Computed values

DFT-LDA run on ZrTi3CrN5 (I4mm) finished: net magnetization = 0.24 μB per atom